Within PBE, As<sub>2</sub>Ga<sub>3</sub>P (P3m1) ((0001) biaxial strain, ε = +0.75%) is found to have an E<sub>strained</sub> − E<sub>unstrained</sub> of 1.222 meV/atom and an average in-plane normal stress (+ tensile, − compressive) of 1.134 GPa.

HfSi3O8 (C2) (on the lattice of GeSi3O8) was studied in PBE, where its avg. NN distance r<sub>NN</sub> equals 1.654 Å and its average distance from the Hf site to its 4 nearest neighbors equals 1.955 Å.

Within PBEsol, RuSi<sub>2</sub> (Fm-3m) (same cell size and shape as NiSi<sub>2</sub>) is found to have an avg. NN distance r<sub>NN</sub> of 2.334 Å and an average distance from the Ru site to its 8 nearest neighbors of 2.334 Å.

Within r2SCAN+rVV10, Ga<sub>2</sub>InN<sub>4</sub>Y (Pmmm) (remark: doubtful) is found to have a mean density of states in a window of roughly ±0.2 eV centred on E<sub>F</sub> of 0.083 states/eV per atom.

GaN<sub>6</sub>Sc<sub>5</sub> (C2/m) was studied in r2SCAN+rVV10 (remark: doubtful: it includes the strain energy of another functional's geometry), where its formation enthalpy equals -1.93 eV per atom.

Within r²SCAN, O<sub>6</sub>RuSnSr<sub>2</sub> (I4/m) is found to have a calculated density of 6.342 g/cm³, an avg. NN distance r<sub>NN</sub> of 2.116 Å and a unit cell dimension a of 5.646 Å.

Within HSE06@PBE, FK<sub>3</sub>Te (Pm-3m) ((001) biaxial strain, ε = -2.4%) is found to have a computed band-gap energy of 3.47 eV.

Within PBEsol, CuW (P4/mmm) ((001) biaxial strain, ε = -1%) (remark: without LO-TO splitting) is found to have a highest phonon wavenumber at q = 0 (without LO–TO splitting) of 246 cm^-1.

Within LDA, SSe<sub>2</sub>V<sub>2</sub> (P-3m1) (pressure: 2 GPa) (remark: doubtful: the run may have ended in a false, metastable or unconverged electronic or spin state) is found to have a mean density of states in a window of roughly ±0.2 eV centred on E<sub>F</sub> of 1.238 states/eV per atom, an electron spin polarization in an energy window around E<sub>F</sub> of -0.54 % and a largest on-site spin moment of 0.619 μ_B.

alpha-CaF<sub>2</sub> was studied in GW (G0W0 from PBE), where its computed band-gap energy equals 10.62 eV. Experimentally, it has a band gap of 12.0 eV (fluorite).

Within PBEsol+U, BaFe<sub>2</sub>S<sub>4</sub> (P6<sub>3</sub>22) is found to have a largest on-site spin moment of 3.501 μ_B.

Within PBEsol, Cd<sub>2</sub>MgSeTe<sub>2</sub> (P3m1) is found to have an elastic tensor component C<sub>13</sub> of 28.24 GPa, an elastic tensor component C<sub>33</sub> of 66.50 GPa, an elastic tensor component C<sub>44</sub> of 11.95 GPa, a Poisson's ratio (Voigt–Reuss–Hill average) of 0.349, a speed of sound (longitudinal, polycrystalline) of 3.447 km s⁻¹ and a polycrystalline transverse sound velocity of 1.658 km s⁻¹.

ordered Ge<sub>1.5</sub>Si<sub>1.5</sub>N<sub>4</sub> (C2) was studied in PBE+D3 (remark: doubtful: it includes the strain energy of another functional's geometry), where its formation enthalpy equals -0.58 eV per atom.

Within PBE+D3+SOC, I<sub>2</sub>Te (P4<sub>2</sub>/mnm) (pressure: 1 GPa) is found to have a volume per atom of 43.2 Å3/atom.

Within SevenNet-0 (machine-learned potential), Cu<sub>5</sub>NiSn<sub>2</sub> (Pmm2) is found to have a Hill-averaged shear modulus G<sub>H</sub> of 22.87 GPa, a Hill Young's modulus E<sub>H</sub> of 64.55 GPa, a Poisson's ratio (Voigt–Reuss–Hill average) of 0.411, a speed of sound (longitudinal, polycrystalline) of 4.096 km s⁻¹, a polycrystalline transverse sound velocity of 1.589 km s⁻¹ and a Debye temperature from elastic constants of 222.2 K.

rock-salt EuS (Fm-3m) was studied in PBEsol, where its magnetization M equals 3.47 μB per atom. Measurements on it find a saturation moment per atom of 3.44 μB (NaCl type, 0 K).

Within PBE, IrCu (P4/mmm) is found to have a mean density of states in a window of roughly ±0.2 eV centred on E<sub>F</sub> of 1.553 states/eV per atom and a Fermi velocity averaged over the Fermi surface of 3.398 10⁵ m/s.

CK (Immm) was studied in B3LYP, where its computed smallest direct gap equals 4.963 eV.

AlGeLa (I4<sub>1</sub>md) was studied in r2SCAN+D3(BJ), where its mean density of states in a window of roughly ±0.2 eV centred on E<sub>F</sub> equals 0.188 states/eV per atom.

FePd (R-3m) (spins alternating (11-20) planes) was studied in PBEsol, where its mean density of states in a window of roughly ±0.4 eV centred on E<sub>F</sub> equals 1.421 states/eV per atom, its largest on-site spin moment equals 2.768 μ_B and its energy difference E − E(FM start) equals 210.3 meV per Fe atom. In the lab, FePd (CuAu (L1_0) type, ordered, P4/mmm) shows an ordered moment of 2.9 μB (for Fe, extrapolated to 0 K, neutron diffraction and magnetization).

ilmenite NaBiO3 (R-3) was studied in PBE, where its computed band-gap energy equals 1.03 eV. As measured, NaBiO3 (R-3) has a band gap of 2.6 eV.

Within PBE+D3(BJ), thenardite-type Ag<sub>2</sub>O<sub>4</sub>S is found to have a lowest Γ-point phonon frequency excluding acoustic modes (imaginary reported as negative) of 21.35 cm^-1, an average electronic part of the relative permittivity of 3.620 and a directionally averaged long-wavelength refractive index of 1.903. Experiment gives it a refractive index of 1.758.

Within PBEsol, Pt<sub>2</sub>YZr (Amm2) is found to have a calculated density of 11.91 g/cm³, an avg. NN distance r<sub>NN</sub> of 2.791 Å, a unit cell dimension a of 4.366 Å, a unit-cell parameter b of 3.520 Å, a c-axis length of 10.35 Å and an average distance from the Zr site to its 7 nearest neighbors of 2.870 Å.

AgAsMnS<sub>3</sub> (Cc) was studied in PBE (remark: not the ground state; doubtful), where its electron effective mass m* equals 1.73 m_0.